Computed values

ωB97X-D3(BJ) predicts that gaseous Y(NH2)(OiPr)2⁺ (doublet, cation of: amidodiisopropoxoyttrium) has a zero-point energy of 5.984 eV.
DD-PBE0 on HSE06 geometries predicts that Mg on Si's site next to vanadium (V, which isn't a vacancy) on Si's site in 4H-SiC (P63mc) (4H polytype, charge -2, spin 1/2, on the quasi-cubic site of Si and the quasi-cubic site of Si, about C1 symmetry, nucleus: Si with 4 C at 1.81 to 1.91 Å, 3.1 Å from the atom with the most spin) has a net spin within the atom's Voronoi cell of 0.007 electrons.
rev-vdW-DF2 predicts that TiCpCl adsorbed on Si/Ti-terminated Ti5Si3(0001) (remark: this method missed its lab check; the program warned about an electronic state) has a reaction energy to form it from solid titanium and gaseous CH4, HCl and H2 of 1.00 eV.
r2SCAN+rVV10 gives the P21/c monoclinic phase of ZrO2 with Eu dopants at 6.25% of cation sites and charge-neutralizing O vacancies at 1.56% of sites (stress-free, one quasi-random Zr30Eu2O63 cell) (remark: not checked against measurements) a shortest axis of the pseudocubic unit cell of 5.175 Å, an intermediate pseudocubic lattice parameter of 5.235 Å and a longest cell edge in the pseudocubic setting of 5.334 Å.
HSE06-D3(BJ)//r2SCAN+rVV10 gives the reaction Hf* + 4 F* + 3 HCl(g) → Hf vacancy + HfFCl3(g) + 3 HF(g) at a top Hf atom (originally bonded to 6 F; already out on the surface, 6.3 Å from its lattice site) on m-HfO2(-111) fluorinated to 18.3 F per nm² (in a rebuilt form of the surface, 1.31 nm² cell) (remark: r2SCAN+rVV10 missed its lab check on which materials etch; the surface has many rebuilt forms, and lower ones may exist; the surface is metastable, as it has a lower form) an overall reaction energy per atom removed of 2.84 eV.
ωB97M-V//r2SCAN+rVV10 gives the reaction Zr* + F* + SiH4(g) → ZrH* + SiH3F(g) at a top Zr atom (originally bonded to 6 F) on glassy ZrF4 (1.39 nm² cell) (remark: not checked against measurements; one site of one small amorphous model) a reaction energy of ligand uptake of 0.93 eV.
HSE06 ΔSCF on r2SCAN+rVV10 geometries predicts that a Ti atom (in C4H13N2OTi; bonded to O and 2 N, and to 2 O of the surface) of the adsorbed product of the step O-Ti(NMe2)3* + H2O → O-Ti(NMe2)2(OH)* + HNMe2 (earlier: Ti(NMe2)4 binds at O-H and loses NMe2 as HNMe2) on a-Ta2O5 (4.7 OH/nm²) (coverage 0.79 per nm²) (remark: not checked against measurements; one small patch, and a learned potential made the glass; the surface is metastable, as it has a lower form; the product may have lower forms; less sure for a transition metal in a compound) has a core-level Ti 2p3/2 binding-energy shift (relative to Ti bonded to 4 N in gaseous Ti(NMe2)4) of 1.06 eV.
r2SCAN+rVV10 gives an adatom of Ni on free-standing monolayer WSe2 (2H) under 2% biaxial compression (remark: not checked against measurements) an E_form (neutral, fcc Ni reference) of 2.36 eV.
r²SCAN predicts that an excess In atom in non-crystalline La2O3 (charge +1, Fermi level at mid-gap, mean over cells' lowest sites) (remark: not checked against measurements; a learned potential made the glass; the glass settled further in some cells) has an incorporation energy with respect to bulk In of -0.55 eV and a dissolution energy with respect to a free In atom of -2.95 eV.
HSE06 on r2SCAN geometries predicts that an O atom (bonded to 1 In and 2 Ga; 2.86 Å from the defect) at an O vacancy holding one H (charge +1; as H on metal; the missing O was bonded to 3 In and 1 Ga; nearest metals Ga at 1.9 Å, In at 2.3 Å, In at 2.6 Å, In at 2.7 Å and Ga at 3.6 Å) in amorphous In-Ga oxide (In:Ga = 1:1) (remark: such values missed their lab check; a learned potential made the glass) has an oxygen-17 quadrupolar coupling C_Q of 5.29 MHz.
RPBE gives a single Fe adatom on Hf(0001) (remark: the same calculation in r2SCAN+rVV10 missed its lab check on metal adatoms; the adatom is metastable, as it's lower once it enters or rearranges the surface; functionals disagree on its spin; the slab's magnetism may be an artefact) an adatom adsorption energy E_ads (gas-phase atom as zero, negative if bound) of -3.616 eV.
r2SCAN+rVV10//rev-vdW-DF2 gives SiH2I2* → SiHI2* + H* on I-precovered, Si-terminated tetragonal WSi2(112) (5.6 I/nm²) (1.24 nm² cell) (remark: not checked against measurements; the surface itself rearranges; the layer rearranges into a higher form than its reference, and a lower one may exist; the layer has a lower arrangement that the search missed; may include a further rebuilding of the surface) a ΔEr (each adsorbed species calculated separately) of 0.21 eV.
a mean-field microkinetic model on optB88-vdW//rev-vdW-DF2 (worse than guessing on published processes) predicts that thermal ALD of TiSi2 on Si-terminated C49-TiSi2(021) (axes a < c < b) from TiCpCl3, then SiH2I2 (doses: 10 Pa for 2 s then 100 Pa for 10 s, with 5 s purges) (remark: this model missed its lab check; the model has no sink for the precursor's carbon, so any that stays limits growth; some by-products' volatility is assumed; no growth of TiSi2, with solid SiC favoured; that may be false, as this functional puts deposition too far uphill) has a net Si atom uptake per ALD cycle at 100 °C of 0.00 atoms/nm², a net Ti atom uptake per ALD cycle at 100 °C of 0.00 atoms/nm², a net Si atom uptake per ALD cycle at 200 °C of 0.00 atoms/nm² and a net Ti atom uptake per ALD cycle at 200 °C of 0.00 atoms/nm².
DD-r2SCAN predicts that the tantalum–hydrogen complex (Ta_Hf–H_i) in monoclinic HfO2 (in its lowest form at each charge) (remark: the pair may not be bound; not checked against measurements) has a ΔV_rel (q = +2, EF = EV) of -4.5 Å3, a ΔV_rel (q = +2, EF = EC) of -2.0 Å3, a gradient of formation energy against tensile biaxial strain, (001) plane, charge +2, p-type limit (EF at VBM) of 54 meV/% and a strain coefficient of the formation energy for uniaxial stress along [100], tension positive, charge state q = +2, EF = VBM of 92 meV/%.
r2SCAN ΔSCF on r2SCAN+rVV10 geometries predicts that a Cl atom (bonded to Ta; Cl-Ta 2.30 Å) of intact adsorbed TaCl5 on unpassivated silicon (100) in the p(2×2) tilted-dimer structure (coverage 0.85 per nm²) (remark: not checked against measurements; partly dissociated, with a bond stretched by over 18%; at best metastable, as a reacted form is lower) has an initial-state part of the Cl 2p3/2 BE shift, referenced to Cl bonded to Ta in gaseous TaCl5, mean over 5 such atoms of 0.20 eV.
PBEsol ΔSCF on r2SCAN+rVV10 geometries gives a Cl atom (bonded to Al, and to Cu of the surface; one of 2 alike) of intact adsorbed AlMeCl2 on pristine Cu(111) (coverage 1.14 per nm²) (remark: its lab check passed, but had no case like this) a Cl 2p3/2 core-level binding energy relative to EF (calibrated against one experimental peak) of 198.58 eV.